Q: What does rev-vdW-DF2 give for the band of the bend of CH bonded to two C and Ru (the 5th highest in wavenumber of 6 such; 2 modes per cell) at the reacting site after the step Si-H* + RuCp2 → Si-Ru(C5H5)* + CpH on Si(100)-(2×1) with the dangling bond of each dimer atom saturated by H (A_cell = 1.2 nm²) (remark: the product may have lower forms)?
A: The intensity-weighted harmonic frequency ΣI_iω_i/ΣI_i is 879 cm-1.

Task: estimate the PBEsol at r2SCAN's lattice result for a C substitutional on O paired with a C substitutional on Si in alpha-quartz SiO2 (space group No. 154) (charge +1, C1 symmetry, local vibrational mode: the 2nd highest of 3, shared by the defect's C and C) (remark: its lab check passed, but had no case like this).
Answer: mode frequency (harmonic) 1464 cm-1